DFT results

At the HSE06 level, Zn3Pb3Te5Se (space group Cm) (remark: doubtful: it includes the strain energy of another functional's geometry) shows an energy of mixing from PbZnSe2 and PbZnTe2 in the R3m structure of -5.073 meV/atom.